First-principles data

Compound & Symmetry & Case & Theory & Remark & Formation enthalpy [eV] \\
\hline
orthorhombic CsGaH$_{4}$ & Pnma & neutral Cs interstitial, 48-atom supercell, elemental reference states & r2SCAN meta-GGA & - & 1.8 \\
monoclinic GaAl$_{6}$As$_{6}$Sb & Cm & neutral As antisite on the Al site (site 2 of 6), 42-atom supercell, elemental reference states & DFT (PBEsol) & - & 2.0 \\
IrCuO4 & I41md & neutral Ir vacancy, 24-atom cell, from the pure elements & HSE06 hybrid DFT & doubtful: it includes the strain energy of another functional's geometry & 8.6 \\
Mg4RhAu2Ag & R-3m & neutral Rh-on-Mg antisite (next to 3 Ag, 4 Au, 6 Mg and 1 Rh), 32-atom cell, from the pure elements & r2SCAN meta-GGA & doubtful & 1.3 \\
CsNiCl3-type caesium cadmium bromide & - & neutral Cd interstitial, 30-atom supercell, elemental reference states & AM05 & doubtful: it includes the strain energy of another functional's geometry & 1.6 \\
tetragonal CaPtPdGa$_{2}$ & P4/nmm & neutral Ga antisite on the Pd site, 30-atom supercell, elemental reference states & AM05 & doubtful: it includes the strain energy of another functional's geometry & 0.8 \\
Zr3N2S & P63/mmc & neutral S vacancy, 48-atom cell, from the pure elements & r2SCAN meta-GGA & - & 4.1 \\
BaSr2Zn & P4mm & neutral Sr vacancy (12-fold site), 32-atom cell, from the pure elements & optB88-vdW & doubtful: it includes the strain energy of another functional's geometry & 1.0 \\
rhombohedral VTiCN & R3m & neutral C interstitial, 32-atom supercell, elemental reference states & vdW-DF3-opt1 & doubtful: it includes the strain energy of another functional's geometry & 3.5 \\
monoclinic Ta$_{6}$Nb$_{2}$CN$_{3}$ & P2/m & neutral N monovacancy (site 1 of 3), 24-atom supercell, elemental reference states & r2SCAN+D3(BJ)-ATM & doubtful: it includes the strain energy of another functional's geometry & 3.0 \\
MgCd4HgS6 & Cm & neutral S vacancy (site 2 of 6), 36-atom cell, from the pure elements & PET-MAD-S 1.6+D3(BJ) (machine-learned potential) & - & 3.3 \\
tetragonal Ti$_{2}$NbZn & I4/mmm & neutral N interstitial defect, 36-atom supercell, elemental reference states & HSE06 hybrid DFT & doubtful: it includes the strain energy of another functional's geometry & -3.1 \\
tetragonal VPt$_{4}$Ni$_{3}$ & I4/mmm & neutral H interstitial defect, 32-atom supercell, elemental reference states & r2SCAN meta-GGA & doubtful & 0.3 \\
trigonal Ga$_{4}$Al$_{2}$As$_{3}$Sb$_{3}$ & P3m1 & neutral Al monovacancy (next to 3 As and 1 Sb), 36-atom supercell, elemental reference states & PET-OMat-S (machine-learned potential) & - & 3.0 \\
orthorhombic Sr$_{2}$In$_{3}$ & Fdd2 & neutral In monovacancy (10-fold site), 30-atom supercell, In-rich conditions & TM & doubtful: it includes the strain energy of another functional's geometry & 1.1 \\
rhombohedral Al$_{2}$PAs & R$\bar{3}$m & neutral As monovacancy, 32-atom supercell, elemental reference states & PET-OMAD-S (machine-learned potential) & - & 1.4 \\
tetragonal Al$_{5}$NP$_{4}$ & I$\bar{4}$ & neutral P monovacancy, 30-atom supercell, elemental reference states & TPSS & doubtful: it includes the strain energy of another functional's geometry & 3.8 \\
triclinic TaNbC$_{2}$ & P$\bar{1}$ & neutral C monovacancy (site 5 of 5), 32-atom supercell, elemental reference states & r2SCAN+SOC & doubtful: it includes the strain energy of another functional's geometry & 0.4 \\
monoclinic TiNiSi$_{4}$ & C2/m & neutral Si monovacancy (next to 4 Ni and 6 Si), 36-atom supercell, elemental reference states & DFT-LDA & doubtful: it includes the strain energy of another functional's geometry & 1.4 \\
orthorhombic TlIn$_{4}$I$_{5}$ & Immm & neutral In monovacancy (site 1 of 2), 30-atom supercell, elemental reference states & SOGGA & doubtful: it includes the strain energy of another functional's geometry & 0.5 \\
hexagonal SrPt$_{2}$Zn$_{3}$ & P6/mmm & neutral Sr interstitial, 36-atom supercell, elemental reference states & SevenNet-l3i5 (machine-learned potential) & - & 2.3 \\
Zr2Ru3PdSi3 & Amm2 & neutral Ru vacancy (site 2 of 2), 36-atom cell, from the pure elements & DFT-LDA & doubtful: it includes the strain energy of another functional's geometry & 1.8 \\
orthorhombic GaBAs$_{2}$ & Fmm2 & neutral Ga antisite on the B site (site 1 of 2), 32-atom supercell, elemental reference states & vdW-DF & doubtful: it includes the strain energy of another functional's geometry & 0.4 \\
tetragonal PtAu$_{2}$Zn & P4/mmm & neutral Zn monovacancy, 32-atom supercell, elemental reference states & r2SCAN meta-GGA & - & 1.4 \\